triclinic Ni2Mn3Cr(PO4)6 (space group P1, triclinic) by r2SCAN+U -> net spin moment 0.03 μB per atom
orthorhombic intermetallic TiAu3 (space group Pmmn, orthorhombic) by r²SCAN -> net spin moment 0.00 μB per atom